Calculated properties

crystal; symmetry; case; functional; remark; result
VNi2Al; P4/mmm; (110) surface, 9.3 Å film; SG4; -; electronic density of states near the Fermi level (within about 0.2 eV) 0.851 states/eV per atom
tetragonal La5NS4(110) slab; #139; t_film = 11.5 Å; r2SCAN; -; electronic density of states near the Fermi level (within about 0.2 eV) 0.479 states/eV per atom
Y3PtAl3Si2; P-62m; -; HSE06; -; electronic density of states near the Fermi level (within about 0.2 eV) 0.322 states/eV per atom
hexagonal Y3PdAl5(10-10) slab; #189; t_film = 18.1 Å; PBEsol; -; electronic density of states near the Fermi level (within about 0.2 eV) 0.574 states/eV per atom
Ta2W; -; (110) film, around 9 Å thick, {611} surface in the parent cubic setting, substitutional Mo on the outermost W sites; LDA; -; electronic density of states near the Fermi level (within about 0.2 eV) 1.006 states/eV per atom
Au2ZnAl2; Pmmn; (010) surface, 10.8 Å film; PBEsol; doubtful; electronic density of states near the Fermi level (within about 0.2 eV) 0.285 states/eV per atom
orthorhombic In5Al(010) slab; #65; t_film = 13.2 Å; HSE06; doubtful; electronic density of states near the Fermi level (within about 0.2 eV) 0.375 states/eV per atom
UNi2Sn; Fm-3m; (110) surface, 4.5 Å film; PBEsol; -; "electronic density of states near the Fermi level (within about 0.2 eV) 1.926 states/eV per atom; spin polarization ratio near the Fermi energy 58.24 %; maximum local spin moment 1.608 Bohr magnetons"
tetragonal LuCo2Ge2(100) slab; #139; t_film = 7.7 Å; MS-B86bl; -; electronic density of states near the Fermi level (within about 0.2 eV) 0.735 states/eV per atom
SrCaNi3; P3m1; (11-20) surface, 8.0 Å film; r2SCAN; -; electronic density of states near the Fermi level (within about 0.2 eV) 1.103 states/eV per atom
Sr3Rh4Zn2; -; (001) film, thickness: approx. 8 Å, indexing: ordered cell; LDA (VWN); -; electronic density of states near the Fermi level (within about 0.2 eV) 0.987 states/eV per atom
W4C3; R-3m; (11-20) surface, 6.0 Å film; HSE06; -; electronic density of states near the Fermi level (within about 0.2 eV) 0.347 states/eV per atom
hexagonal Ca6NiAs2; #189; -; HISS; -; electronic density of states near the Fermi level (within about 0.2 eV) 0.453 states/eV per atom
monoclinic IrSnTe4(010) slab; #12; t_film = 8.2 Å; LDA; -; electronic density of states near the Fermi level (within about 0.2 eV) 0.580 states/eV per atom
cubic HfFeIrGa(110) slab; #216; t_film = 4.3 Å; r2SCAN; -; "electronic density of states near the Fermi level (within about 0.2 eV) 0.707 states/eV per atom; spin polarization ratio near the Fermi energy -46.43 %; maximum local spin moment 2.570 Bohr magnetons"
TaCu; -; (101) film, around 10 Å thick, {221} surface in the parent cubic setting, substitutional Ag on the outermost Cu sites; PBEsol; -; electronic density of states near the Fermi level (within about 0.2 eV) 0.758 states/eV per atom
orthorhombic BaYb2NiO5; #71; -; PBEsol; 4f moments left out; "electronic density of states near the Fermi level (within about 0.2 eV) 0.300 states/eV per atom; spin polarization ratio near the Fermi energy -67.36 %; maximum local spin moment 0.880 Bohr magnetons"
α-chromium metal(311) slab; -; t_film = 11.5 Å; PBEsol; -; electronic density of states near the Fermi level (within about 0.2 eV) 0.828 states/eV per atom
monoclinic InGaNAs; #8; -; PBEsol; -; "electronic density of states near the Fermi level (within about 0.2 eV) 0.146 states/eV per atom; G_Hill 30.34 GPa; Hill Young's modulus EH 81.67 GPa; VRH Poisson's ratio 0.346; hardness (Vickers, empirical estimate) 4.582 GPa; longitudinal wave velocity of the polycrystalline aggregate 4.600 km s⁻¹"
SrMgLaIn; -; (110) film, film thickness ~14 Å; HSE06; -; electronic density of states near the Fermi level (within about 0.2 eV) 0.707 states/eV per atom
tetragonal Ta4Ru3Al(110) slab; #123; t_film = 8.5 Å; HSE06; doubtful; electronic density of states near the Fermi level (within about 0.2 eV) 0.360 states/eV per atom
Mg2Zr2Ti; I4/mmm; -; LDA; -; electronic density of states near the Fermi level (within about 0.2 eV) 0.629 states/eV per atom
monoclinic Co2Pd3Ni4; #12; -; PBEsol; -; "electronic density of states near the Fermi level (within about 0.2 eV) 1.112 states/eV per atom; spin polarization ratio near the Fermi energy -72.47 %; G_Hill 89.14 GPa; Hill Young's modulus EH 235.1 GPa; maximum local spin moment 1.909 Bohr magnetons; VRH Poisson's ratio 0.319"
SnGe4C; Cm; -; EV93; -; electronic density of states near the Fermi level (within about 0.2 eV) 0.095 states/eV per atom